First-principles data

Cu2MgSiTe3S (Cm) (carriers: electrons) was studied in a model fitted to full electron-phonon transport (PBEsol, on bands fitted to HSE06's, with spin-orbit coupling), where its optimal orientation-averaged n-type S²σ from a model fitted to full e-ph matrix elements equals 14 μW/(cm K²).